First-principles data

Q: What does r²SCAN-D4/SMD//B3LYP-D4 give for the aqueous oxidation of the Si-H bond of Si(SiH3)F2-H (a cluster model of silicon) by HO2⁻ (3 further explicit waters, etchant at 1 mol/L, multistep oxidation) (remark: this method missed its lab check; the change with temperature is unreliable)?
A: The log10(k_Eyring/s⁻¹) per bond at 80 °C with 1 mol/L etchant is 3.5.

Task: estimate the DLPNO-CCSD(T)/CBS//B3LYP-D4 plus ωB97M-V/SMD solvation result for the splitting of the silicon–hydrogen bond of Si(SiH3)3–H (a cluster mimicking silicon) by the F⁻ anion in water (4 further explicit waters, etchant at 1 mol/L, associative path) (remark: this method missed its lab check; the change with temperature is unreliable).
Answer: log10(k_Eyring/s⁻¹) per bond at 80 °C with 1 mol/L etchant -7.8

Q: What does LC-ωPBE-D3(BJ)/SMD//B3LYP-D4 give for the aqueous cleavage of the Cd-Te bond of Cd(OH)(H2O)2-TeH (a cluster model of CdTe) by HBr (3 further explicit waters, etchant at 1 mol/L, its parts already together, a path on which the metal first binds the new group) (remark: this method missed its lab check; the change with temperature is unreliable; the metal has fewer neighbors than in many solids, so may react far more easily than its film; the metal may hold too few waters; ωB97M-V's barriers on metals are below measured ones)?
A: The log₁₀(k_TST/s⁻¹) per bond (80 °C, [preassociated etchant] = 1 M) is 5.5.

Q: What does LC-ωPBE-D3(BJ)/SMD//B3LYP-D4 give for the aqueous cleavage of the Si-B bond of SiF3-BH3⁻ (a cluster model of boron-doped silicon) by F⁻ (3 further explicit waters, etchant at 1 mol/L, associative path) (remark: this method missed its lab check; the change with temperature is unreliable; continuum solvation is poor at so high a charge)?
A: The log10(k_Eyring/s⁻¹) per bond at 80 °C with 1 mol/L etchant is -9.1.